First-principles data

According to optB88-vdW, Pt substituting for Ni in SrNiCuZn (R3m) (1 in 8) has an average DOS within approximately ±0.4 eV of the Fermi level of 0.478 states/eV per atom.

At the r2SCAN level, a neutral H interstitial in CuPbAsS3 (Pmn21) (24-atom cell, from the pure elements) shows a formation energy E$_{f}$ of 0.8 eV.

According to r2SCAN, the Hf$_\text{Zr}$ defect in Ga$_{2}$Zr (#65) (8.33% Hf doping) (remark: doubtful: the k-mesh, or the interpolation on it, may be too coarse) has an average DOS within approximately ±0.4 eV of the Fermi level of 0.335 states/eV per atom.

According to TASK, the V$_\text{Ga}$ (q = 0) defect (10-fold site) in Ga$_{9}$Fe$_{2}$La (#191) (periodic cell with 24 atoms) has an average DOS within approximately ±0.4 eV of the Fermi level of 0.474 states/eV per atom.